At the OFR2 level, trigonal OsTa₂ (space group P3̄m1, #164) shows a volume per atom of 16.3 Å³ per atom.

At the PBEsol level, CaUSi4 (space group Pmma) (remark: not the ground state) shows a net magnetization of 0.23 Bohr magnetons per atom.